Computed values

gas-phase bond cleavage in WF₄(NH₂)⁻ yielding WF₃(NH₂) + F⁻
functional: ωB97M-V//ωB97X-D3(BJ)
remark: not checked against measurements
ΔE of dissociation at 0 K: 3.49 eV

clean TiN(100), reaction EtOH → C2H5O* + H* (by C-H scission, on the surface's metal atoms; EtOH = ethanol), 1.16 nm² supercell, gas pressure 10 Pa
functional: transition-state theory on rev-vdW-DF2//r²SCAN+rVV10
remark: this method missed its lab check on sticking probabilities; with estimated vibrations
Ea(from adsorbed state, 250 °C) in the Arrhenius rate law: 1.64 eV
log k (base 10, k in s⁻¹) for the surface reaction from the adsorbed state at 250 °C: -3.2
log10 of the backward rate constant (s⁻¹) at 250 °C: 3.4
log10 of the probability of reaction per gas-surface collision at 250 °C: -13.4